Simulation summary

MACE-MPA-0 (machine-learned potential) run on CdCu2GeO4 in P-3m1, #164 finished: heat of formation = -0.9 eV/atom
r2SCAN run on Sr2HfRuO6 in P4/mmm (remark: doubtful: it includes the strain energy of another functional's geometry) finished: heat of formation = -2.8 eV/atom
PBE run on MgTe4Zn3 in P63mc, #186 (remark: doubtful: it includes the strain energy of another functional's geometry) finished: heat of formation = -0.5 eV/atom
PBEsol run on CSiTiW in R3m, #160 (remark: doubtful: it includes the strain energy of another functional's geometry) finished: heat of formation = -0.4 eV/atom
r2SCAN run on S2Se2TiW in P-6m2, #187 (remark: doubtful: it includes the strain energy of another functional's geometry) finished: heat of formation = -1.0 eV/atom
PET-OMAD-S (machine-learned potential) run on C2SiTi in P3m1, #156 finished: heat of formation = -0.1 eV/atom
PBE+D3(BJ) run on MgInSe2I in P2/m finished: heat of formation = -0.7 eV/atom
PBE+U run on Li4MnTeO6 in C2 finished: heat of formation = -2.1 eV/atom